{"compound": "SrCuSn", "space_group": "P63/mmc", "method": "BEEF-vdW", "volume [A^3/atom]": 28.4}
{"compound": "Sb4Se4BrCl3", "space_group": "P3m1", "method": "HSE06+D3(BJ)", "theoretical minimum vertical band gap [eV]": 1.448}
{"compound": "PbBe7S5Se3", "space_group": "P3m1", "method": "r2SCAN0+SOC", "theoretical band gap [eV]": 0.92}
{"compound": "L12 CrPd3", "space_group": "Pm-3m", "method": "optB86b-vdW", "mean density of states in a window of roughly ±0.4 eV centred on EF [states/eV per atom]": 1.182, "maximum site-projected spin moment [Bohr magnetons]": 3.112}
{"compound": "Ta2HfW5", "space_group": "P-4m2", "method": "rev-vdW-DF2", "theoretical band gap [eV]": 0.00}
{"compound": "KNaHgTe2", "space_group": "I-4m2", "method": "PET-OMat-S (machine-learned potential)", "E_f [eV/atom]": -0.68}
{"compound": "Pd2AgGa2", "space_group": "P-3m1", "method": "PET-OMat-S (machine-learned potential)", "shear modulus (VRH average) [GPa]": 11.67, "Hill-averaged Young's modulus [GPa]": 33.75, "elastic constant C11 [GPa]": 127.3, "elastic constant C12 [GPa]": 94.14, "elastic constant C13 [GPa]": 75.26, "elastic constant C33 [GPa]": 190.9}
{"compound": "B4N2PAs", "space_group": "P3m1", "system": "at 6 GPa", "method": "rSCAN", "volume [A^3/atom]": 9.0}
{"compound": "LiZrRhSn", "space_group": "F-43m", "system": "-1.5% biaxial strain in the (001) plane", "method": "PBEsol on HSE06 bands + spin-orbit coupling", "300 K electron mobility averaged over x, y and z [cm2/V·s]": 10.90, "average in-plane electron mobility at room temperature (strain plane) [cm2/V·s]": 12.42, "μn (300 K, normal to strain plane) [cm2/V·s]": 7.862, "directionally averaged hole mobility at room temperature [cm2/V·s]": 27.89, "300 K average hole mobility in the plane of the applied strain [cm2/V·s]": 30.64, "out-of-plane hole mobility at room temperature (normal to the strain plane) [cm2/V·s]": 22.38}
{"compound": "CsIn4Cl5", "space_group": "I4/m", "method": "rev-vdW-DF2", "electron effective mass m* [m0]": 0.61}
{"compound": "Mg2ZnO3", "space_group": "Cc", "system": "(001) in-plane biaxial strain of +2.4%", "method": "DD-r2SCANH", "theoretical minimum vertical band gap [eV]": 5.518}
{"compound": "InAl3Sb4", "space_group": "I-42m", "system": "(100) in-plane biaxial strain of -1%", "method": "PBEsol", "energy difference ΔE with respect to the unstrained lattice [meV/atom]": 1.445, "average in-plane stress (σxx + σyy)/2 (tensile > 0) [GPa]": -0.770}
{"compound": "niobium diphosphide (NbP2)", "space_group": "C2/m", "system": "ε_[010] = +2.4%, uniaxial", "method": "MS0", "energy difference ΔE with respect to the unstrained lattice [meV/atom]": 6.503, "uniaxial stress σ (positive in tension) [GPa]": 5.525}
{"compound": "GePb2Si2C4Sn", "space_group": "P1", "method": "PBEsol", "lowest Γ-point phonon frequency excluding acoustic modes (imaginary reported as negative) [cm^-1]": 84.42}
{"compound": "trigonal barium disilicide", "method": "PBEsol", "lowest Γ-point phonon frequency excluding acoustic modes (imaginary reported as negative) [cm^-1]": 144.3, "ρph(300 K) in the ab plane [uOhm cm]": 22.77, "ρph(300 K) along c [uOhm cm]": 41.90, "electron-phonon coupling constant λ": 0.423, "mean free path le of conduction electrons at room temperature [nm]": 7.771}
{"compound": "TlGa4AlP6", "space_group": "P3m1", "method": "PET-OMat-S (machine-learned potential)", "compression modulus [GPa]": 70}